Calculated properties

antipolar o-Hf0.5Zr0.5O2 (Pbca) with Ge substituted at 6.25% of the cation sites, clamped to the polar phase's (111) plane at 0% biaxial strain, in its own lowest orientation, one quasi-random Hf15Zr15Ge2O64 cell | DFT (r2SCAN) (remark: not checked against measurements) | min(a_pc, b_pc, c_pc): 5.021 angstrom | intermediate pseudocubic lattice parameter: 5.076 angstrom | longest pseudocubic axis: 5.253 angstrom